Crystal & Symmetry & System & Method & Result \\
\hline
cubic Y2O3 & Ia-3 & N on O's site next to Si on Y's site, charge +4, C1 symmetry & HSE06 at r2SCAN's lattice & interatomic distance d_Si–O from the defect Si, averaged over 3 adjacent O atoms 1.634 Å; interatomic distance d_N–O from the defect N, averaged over 2 adjacent O atoms 1.446 Å \\
ferroelectric orthorhombic HfO2 & - & Ti-for-Hf substitution next to a Si-for-Hf substitution, q = 0, point group C1 & HSE06 at r2SCAN's lattice & interatomic distance d_Si–O from the defect Si, averaged over 3 adjacent O atoms 1.736 Å \\